At the r2SCAN level, monoclinic TiRhSn (No. 8) shows a K_0 of 139 GPa.